DFT results

r²SCANh predicts that scheelite-type WPbO4 (I41/a, #88) has a static k value of 25. Measurements on it find a static permittivity of 21.4 (ceramic, microwave frequency).
r²SCAN gives Cu2MnS2 (C2) a largest atomic magnetic moment of 4.11 Bohr magnetons, a J_s of 0.00 T and an energy gain of the FM state over the most stable alternative spin configuration of -147 meV per magnetic atom.
derived from displacements and Berry phases for the dielectric response (r²SCAN+U) gives perovskite VScO3 an average frequency of the IR-active modes of 238 1/cm.
r²SCAN predicts that TaW7 intermetallic (Im-3m, #229) has a shear modulus μ of 149 GPa and an elastic modulus of 385 GPa.
r²SCAN+U with independent particles and r²SCAN+U's gap, where absorption reaches 1 per μm gives FeVO3 (iron vanadium oxide) (R3c, #161) (remark: by direct transitions alone, 0.22 eV above the indirect gap) an optical absorption edge taken at α = 1 μm⁻¹ of 1.31 eV.
r²SCAN gives Ba5CaGa2N6 (barium calcium gallium nitride) (P1, #1) a volume per atom of 22 Å3/atom.
r²SCAN+U predicts that Cu3Co4AuO8 (copper cobalt gold oxide) (P-6m2, #187) has a volume per atom of 10 Å3/atom.
r²SCAN predicts that the (1 0 0) surface of HfTiO4 (hafnium titanium oxide) (Pca21, #29) has an E_surf of 1.4 J/m².